Computed values

RPBE run on In2Sc(131) slab in Cmmm, #65 finished: RPBE molecular adsorption energy of H2 = -0.14 eV
r²SCAN run on AsCu3(211) slab in Pm-3m, #221 finished: surface energy σ = 0.90 J/m^2
r²SCAN run on Ag16B8In7S32Y(110) slab in I-4, #82 finished: surface energy σ = 0.37 J/m^2
HSE run on AsInO4 in Cmcm, #63 finished: computed bandgap energy = 3.52 eV
RPA, on RPBE's structures run on Pd4Au3Ga in I4/mmm, (001) surface finished: ΔE_ads of CO at the RPA level = -1.29 eV
r²SCAN+U (on a learned potential's structures, which DFT didn't relax again where its forces were small, with any size correction from that potential's own relaxations) run on magnesite (CMgO3) finished: 3D migration barrier of interstitial H = 0.929 eV
GGA-PBEsol run on AuBe2Ti2(100) slab in P4/mbm, #127 finished: surface energy σ = 2.69 J/m^2
r²SCAN run on Fe2Mn3Si3(10-10) slab in P63/mcm, #193 finished: electron work function = 4.91 eV
HSE run on Bi2MgMnO6 in R3, #146 finished: computed bandgap energy = 2.91 eV
r²SCAN run on CdNaS3Sb in C2/c, #15 finished: computed bandgap energy = 1.92 eV
r²SCAN run on B4Co4Gd in P42/nmc, #137 finished: volume per atom = 9.7 Å^3/atom
r²SCAN run on BNb5Si3 in P63/mcm, #193 finished: particle elongation (Gibbs–Wulff construction) = 1, flatness of the Wulff construction = 1.02, dominant facet family's share of the equilibrium crystal shape (ECS) area = 29.2 %, area-averaged γ of the equilibrium crystal shape (ECS) = 2.44 J/m^2, energy of formation of a 5 nm nanocrystal = -0.473 eV/atom, equilibrium morphology sphericity = 0.97